First-principles data

r²SCAN gives a Ta–H defect pair (Ta(Hf)–Hᵢ) in ZrHfO₄ (Pc) (N↑ − N↓ equivalent to 1 μB at q = -1 and 0 μB at q = -2, higher-lying local minimum at q = -2) (remark: such energies were too low in their lab check) a vertical photoionisation energy for electron release from charge state -2 of 1.34 eV.